{"compound": "an O vacancy with added NH near the interface of amorphous Al2O3 on ZnO(11-20)", "system": "0.5 Å into the amorphous Al2O3 from interface 1", "method": "HSE06 hybrid DFT", "remark": "one site in one model; a metastable level; the passivant doesn't stay bonded at the defect; its depth differs with its charge; this method missed its lab check", "transition level above valence band of ZnO (+2/+1) [eV]": 1.66}